First-principles data

Calculations on gaseous TaF3 (10 Pa in 100 Pa of N2) with unimolecular rate theory on r2SCAN-D4//PBE0-D3(BJ) (remark: the same calculation in ωB97M-V missed its lab check on main-group rates; the fastest channel needs a change of spin, so may be far slower; a ground state's spin is unsure) yield a log₁₀ k_uni,tot (s⁻¹), upper bound for one-step decomposition at T = 100 °C of -71.3, a log₁₀ k_uni,tot (s⁻¹), upper bound for one-step decomposition at T = 200 °C of -53.4, a log₁₀ k_uni,tot (s⁻¹), upper bound for one-step decomposition at T = 300 °C of -41.8 and a log₁₀ k_uni,tot (s⁻¹), upper bound for one-step decomposition at T = 400 °C of -33.7.
Calculations on the elementary step *CH3C(O)2CHC(CH3)O → *acac + *O over Ir(211) (acac: acetylacetonate) with harmonic transition-state theory on optB88-vdW//rev-vdW-DF2 (remark: the same calculation in rev-vdW-DF2 missed its lab check on barriers) yield a decadic logarithm of the forward rate coefficient in s⁻¹ at 200 °C of 10.6, a decadic logarithm of the forward rate coefficient in s⁻¹ at 300 °C of 11.1, a decadic logarithm of the forward rate coefficient in s⁻¹ at 400 °C of 11.5 and a 300 °C reverse rate constant per site at unit coverages, log10(k/s⁻¹) of -0.8.
Calculations on an In atom (bonded to 6 O; 3.67 Å from the defect) at an O vacancy (charge 0; the missing O was bonded to 1 In, 1 Ga and 2 Zn; nearest metals In at 1.7 Å, Zn at 1.9 Å, Zn at 2.1 Å, Ga at 2.6 Å and In at 3.3 Å) in amorphous InGaZnO4 with r2SCAN (remark: such values missed their lab check, which had only other elements; a learned potential made the glass) yield a C_Q(¹¹⁵In) of 211 MHz and a η (EFG) of 0.51.
Calculations on gaseous SiHMe (name: hydrido(methyl)silicon) with binary-encounter-Bethe (BEB) theory on Hartree-Fock orbitals with an ωB97M-V threshold (remark: not checked against measurements) yield a Maxwell-averaged electron ionisation rate coefficient ⟨σv⟩ at T_e = 2 eV of 4.6e-16 m³/s, a Maxwell-averaged electron ionisation rate coefficient ⟨σv⟩ at T_e = 3 eV of 2.8e-15 m³/s, a Maxwell-averaged electron ionisation rate coefficient ⟨σv⟩ at T_e = 5 eV of 1.5e-14 m³/s and a Maxwell-averaged electron ionisation rate coefficient ⟨σv⟩ at T_e = 10 eV of 6.3e-14 m³/s.
Calculations on Mo adatom on a free-standing 1H-WSe2 monolayer containing a single top-layer Se vacancy with RPBE on r2SCAN+rVV10 geometries (remark: not checked against measurements; the top is a crossing of two electronic states; from below, a trap on the path costs more to leave) yield a through-layer migration barrier for an atom landing on the upper face, relative to its landing site of 3.50 eV and a penetration barrier from below, relative to the landing site of 0.69 eV.
Calculations on a Zn atom (neighbours O at 1.91, 1.94 and 2.01 Å; H at 1.68 Å; nearest metal Zn at 2.91 Å; 1.68 Å from the defect) at interstitial H (charge -1; as H on metal; nearest metals Zn at 1.7 Å, In at 2.0 Å, In at 2.8 Å, In at 3.0 Å and Zn at 3.1 Å) in amorphous In-Ga-Zn oxide (In:Ga:Zn = 5:1:6) with LAK on r2SCAN geometries (remark: such values missed their lab check; a learned potential made the glass; usually not the lowest form at this charge) yield a C_Q(⁶⁷Zn) of -18.1 MHz and a η (EFG) of 0.43.
Calculations on the reaction SiH2* → SiH* + H* on Si-terminated CoSi2(111) with r2SCAN+rVV10//rev-vdW-DF2 (remark: not checked against measurements) yield a reaction energy at infinite separation of the adsorbed species of -0.53 eV.
With PBEsol ΔSCF on r2SCAN geometries, we obtain for a complex of a Si-on-Al substitution and a Ge-on-Al substitution (SiAl–GeAl) in alpha-Al2O3 (charge 0, atom: O with 1 Si at 1.82 Å, 2 Al at 1.84 to 1.89 Å and 1 Ge at 2.37 Å, 1.8 Å from the defect) (remark: such values missed their lab check) a binding-energy shift of the O 1s photoemission peak from its position in the defect-free material of -0.21 eV.
With HSE06 (relaxed in HSE06), we obtain for Cl on O's site in amorphous In-Zn oxide (In:Zn = 5:1) (remark: a learned potential made the glass; not checked against measurements; some sites trap no further electrons; some of its traps are shallow in r2SCAN, and may ionise in a larger cell) a site-to-site variation (standard deviation) of the +1/-1 defect level of 0.23 eV.
With ωB97M-V//r2SCAN+rVV10, we obtain for the reaction NH3(g) + CH3* → NH2* + CH4(g) (exchange with a surface group; the molecule's H atom bonds to the surface group's C atom, and the rest of the molecule stays on the surface) at a surface Ga atom on otherwise H-passivated GaN(0001) slab in which one In replaces the nearest like top-layer atom not bonded to the reactive site (θ(H) = 3/4, H adsorbed on a neighbouring Ga atom, in-plane cell area 1.05 nm²) (remark: not checked against measurements; includes a rearrangement after desorption) an energy cost of desorbing the gaseous product from the surface of -0.06 eV.
With ωB97M(2)//PBE0-D3(BJ), we obtain for gaseous RuF (remark: spin-orbit coupling is treated only roughly) an energy of the sextet relative to the quartet of 25.6 kJ/mol and a ΔE(BS doublet − quartet) of 59.9 kJ mol⁻¹.
Calculations on the gas-phase dissociative ionization e⁻ + BMe(NH3) → BMe⁺ + NH3 + 2 e⁻ with CCSD(T)//ωB97X-D3(BJ) (remark: not checked against measurements) yield a thermodynamic threshold (T = 0 K) of 9.14 eV.
With HSE06-D3(BJ)//r2SCAN+rVV10, we obtain for the reaction La(OiPr)2* + F* → La vacancy + LaF(OiPr)2(g) at a top La atom (originally bonded to 9 F) on LaF3(0001) slab (periodic surface cell, 1.33 nm² in area) (remark: not checked against measurements) an etch product desorption energy of 6.49 eV.
Calculations on Be on Si's site in 3C-SiC in F-43m (charge -1, 1 unpaired electron, no free-carrier scattering, 1e20 defects/cm³) with HSE06 (partly with r2SCAN force constants) + T-matrix and Boltzmann transport (remark: the same calculation in r2SCAN missed its lab check on dopants that give free carriers; the defect's scattering is probably a little low; leaves out scattering by the defect's spin or reorientation; may not be converged in the phonon mesh; from a small supercell, whose images affect the defect strongly) yield a lattice thermal conductivity κ_L at 200 K of 446 W m⁻¹ K⁻¹, a lattice thermal conductivity κ_L at 400 K of 230 W m⁻¹ K⁻¹ and a lattice thermal conductivity κ_L at 600 K of 159 W m⁻¹ K⁻¹.
With HSE06 on r2SCAN geometries, we obtain for the 4H polytype of SiC (P6₃mc) with phosphorus substituted for 2.08% of its carbon atoms (1.0×10²¹ dopants per cm³) (neutral dopant in a periodic supercell, hexagonal site with 4 Si neighbors, undoped r2SCAN lattice parameters, 3m site symmetry, without SOC) (remark: not checked against measurements; another form is close in energy, and other methods may prefer it) a host-core-aligned shift of the valence band maximum (VBM) with doping of -0.008 eV, a retained spectral weight at the valence band maximum (VBM) of 99 %, a phosphorus character of the valence band edge of 2.7 %, a doping-induced conduction band edge shift (aligned at the host cores) of -0.119 eV, an unfolded weight at the conduction band edge E_c of 99 % and a P character of the CBM of 2.3 %.
With PBE0-D3(BJ)/SMD//B3LYP-D4 with no outer waters, we obtain for the aqueous conversion of [Ni(HO2)3(H2O)3]⁻ (octahedral, triplet, ligand bound by 3 O, protonated at O ×3) to [Ni(HO2)3(H2O)2]⁻ (square pyramidal, triplet, ligand bound by 3 O, protonated at O ×3) (balanced by liquid water; ligand, in any protonation state: peroxide) (remark: not checked against measurements) a change in standard Gibbs free energy at 25 °C of 11.0 kJ mol⁻¹.